Calculated properties

Calculations on orthorhombic La$_{3}$Ru$_{8}$B$_{6}$ (#69) with r2SCAN yield an abs. cross section per particle volume (small sphere in water, 400–700 nm) of 14 μm²/μm³ and an abs. cross section per particle volume (small sphere in water, 700–1350 nm) of 5.8 μm²/μm³. With r2SCAN, we obtain for monoclinic Sr$_{2}$MgSi$_{2}$O$_{7}$ (#14) a Si 3p electron count per atom (filled states) of 0.9, a centre of gravity of the occupied Si 3p states with respect to the top of the valence band of -3.50 eV, an O 2p electron count per atom (filled states) of 5.3 and a centre of gravity of the occupied O 2p states with respect to the top of the valence band of -1.94 eV. With r2SCAN, we obtain for hexagonal Hf$_{2}$Ta$_{2}$Al$_{3}$ (#191) a V/N of 17.7 Å3/atom. With r2SCAN, we obtain for cubic LiGd$_{2}$Ru (#225) an abs. cross section per particle volume (small sphere in water, 400–700 nm) of 17 μm²/μm³ and an abs. cross section per particle volume (small sphere in water, 700–1350 nm) of 7.1 μm²/μm³. With r2SCAN, we obtain for rhombohedral Li$_{4}$CeY$_{3}$S$_{8}$ (#166) an E$_{form}$ of -2.10 eV/atom. Calculations on monoclinic Mn$_{5}$TiO$_{12}$ (#12) with r2SCAN+U+rVV10 yield a net magnetic moment μ of 0.83 μB per atom. Calculations on monoclinic Rb$_{2}$KYbF$_{6}$ (#14) with r2SCAN yield an Yb 4f electron count per atom (filled states) of 13, a centre of gravity of the occupied Yb 4f states with respect to the top of the valence band of -1.08 eV, a F 2p electron count per atom (filled states) of 5.7 and a centre of gravity of the occupied F 2p states with respect to the top of the valence band of -2.89 eV. With r2SCAN, we obtain for NbCo4Zn (F-43m) an intraband plasma frequency of 3.63 eV, an RMS Fermi velocity of 2.33 ×10⁵ m/s, a resistivity–mean free path product (ρλ) of 9.48 ×10⁻¹⁶ Ω m² and a spin polarization P of the electric current of 9 %. With r2SCAN+U+rVV10, we obtain for C3H3LiMnO6 (P213) a V$_{zz}$(Li) of -0.009 ×10²¹ V/m², an EFG asymmetry parameter η at the Li site of 0.00, a modulus of the lithium nuclear quadrupole coupling e²Qq/h of 0.0084 MHz, a Li NQR frequency ν$_{NQR}$ (highest line) of 0.0042 MHz, a V$_{zz}$(Mn) of 1.71 ×10²¹ V/m² and an EFG asymmetry parameter η at the Mn site of 0.00. Calculations on tetragonal Y$_{5}$Sb$_{4}$Te (#87) with r2SCAN+rVV10 yield a product of resistivity and electron mean free path along the least favourable axis of 37.5 ×10⁻¹⁶ Ω m². With r2SCAN, we obtain for tetragonal CaPd$_{7}$Ge$_{2}$ (#139) an unscreened Drude ħω_p of 3.51 eV, a lowest unscreened intraband plasma energy over electric-field directions of 3.35 eV, a plasmonic figure of merit −ε′/ε″ at 633 nm of 0.17, an α$_{s}$ (opaque sample) of 41 %, a luminous transmittance of a 10 nm thick film of 26 % and a hyperbolic window width of 0.00 eV. Calculations on CHN5O3 (Cc) with r2SCAN+rVV10 yield a hole mass 4° off [101] of 3.5 m0, a hole mass along the b-axis of 10 m0 and a hole mass 11° off [10$\bar{1}$] of 12 m0. With r2SCAN+rVV10, we obtain for Ba2ZnBi3 (Pmm2) an average interband contribution to Im(ε) in the 800–2500 nm range of 15. With r2SCAN, we obtain for tetragonal MnCu$_{5}$Ga$_{2}$ (#123) an E$_{form}$ of -0.10 eV/atom. With r2SCAN+rVV10, we obtain for orthorhombic FrTl$_{4}$Br$_{5}$ (#71) a m$_{e}$* along a of 0.40 m0, a b-axis electron effective mass of 0.42 m0 and an electron effective mass along c of 0.80 m0. Calculations on Sc5Ga2As (Amm2) with r2SCAN yield a V$_{zz}$(As) of 6.77 ×10²¹ V/m², an EFG asymmetry parameter η at the As site of 0.27, a modulus of the arsenic nuclear quadrupole coupling e²Qq/h of 50.9 MHz and an As NQR frequency ν$_{NQR}$ (highest line) of 25.8 MHz. Calculations on cubic ScRhIrZn (#216) with r2SCAN yield a L* value of 78, a CIE a* of -3, a b* value of 10 and a CIELAB chroma of 11. Calculations on AuAl5Te8 (P-42m) with r2SCAN+rVV10 yield an E_above_hull of 17 meV atom⁻¹, a cohesive energy of the solid of 3.50 eV/atom, a ρ of 5.22 g/cm³ and a heat of formation with spin-orbit effects included of -0.447 eV/atom. Calculations on trigonal Ba$_{3}$Ge$_{6}$O$_{12}$N$_{2}$ (#147) with r2SCAN shifted to the HSE06 gap yield a direct absorption onset at α = 1 μm⁻¹ of 5.27 eV, a calculated onset energy in excess of the band gap E$_{g}$ of 0.31 eV, a direct absorption onset at α = 10 μm⁻¹ of 6.25 eV, an α$_{dir}$(589 nm) of 0.00 per μm and a limiting efficiency of a 0.5-micrometre-thick solar cell based on the direct absorption spectrum of 0.0 %. Calculations on α-SrHfSe$_{3}$ with HSE06 yield a calculated band gap of 1.77 eV. With r2SCAN+rVV10, we obtain for monoclinic Ge$_{2}$SiAs$_{3}$ (#12) an electron effective mass along a direction 11° from the reciprocal axis c* of 0.27 m0, a b-axis electron effective mass of 0.41 m0 and an electron effective mass in a direction tilted 11 degrees from the a axis of 1.6 m0. With r2SCAN, we obtain for orthorhombic Cu$_{2}$CoGeSe$_{4}$ (#31) an average electron effective mass of 2.50 m0. With r2SCAN, we obtain for monoclinic Pd$_{3}$Ag$_{4}$Au$_{2}$ (#12) an average QTAIM atomic volume of Pd of 16.2 Å³, an average QTAIM atomic volume of Ag of 15.7 Å³ and an average QTAIM atomic volume of Au of 18.4 Å³. With r2SCAN, we obtain for tetragonal Sc$_{2}$MgTiC (#123) a reflectivity at 450 nm of 49 %, a reflectivity at 550 nm of 47 %, a reflectivity at 633 nm of 47 % and a reflectivity at 650 nm of 47 %.